Computed values

DFT-LDA gives AlSb (+2.25% [111] uniaxial strain) (remark: doubtful) an electron effective mass of 0.16 electron masses. In experiments on unstrained AlSb (F-43m), the electron mass is 0.39 m_e (300 K).

AM05 gives AlAs an electron effective mass of 0.32 electron masses. When AlAs (F-43m) is measured, the electron mass is 0.71 m_e (zinc blende, density-of-states).